Computed values

| Compound | System | Theory | Remark | Mean Bader charge before the modification (lifted surface N bonded to 2 H of the added atoms) [e] | Mean Bader charge after the modification (lifted surface N bonded to 2 H of the added atoms) [e] |
|---|---|---|---|---|---|
| aminated m-HfO2(001) (initially 3.8 μ-NH2 nm⁻² and 3.8 μ-OH nm⁻²) at an adsorbed HCl coverage of 5.7 nm⁻² | 1.05 nm² cell | r2SCAN+rVV10 | a rebuilt layer, which a real surface needn't reach; the starting surface has a lower form | -1.33 | -1.12 |